Simulation summary

Within PBE, K2MnBr6 (space group Fm-3m) is found to have a ΔE_f of -1.14 eV per atom.